First-principles data

We ran PW91 on RhCo (R-3m) and found that its density of states within about 0.2 eV of the Fermi level is 1.460 states/eV per atom, its mean Fermi velocity is 3.645 10⁵ m/s, its spin polarisation near the Fermi level is -23.71 % and its largest spin moment on one atom is 1.773 μB.
When In3PAs2 (I-4m2) (under biaxial strain of +3% in the (001) plane) is calculated with DFT (PBEsol), the volume is 27.9 Å³/atom.
When LaAlLu2O6 (Amm2) is calculated with DFT (PBE), the energy of formation is -3.26 eV/atom.
When ZnSiN2 (R3m) is calculated with DFT (PBE), the mean electron mass is 0.23 m_e.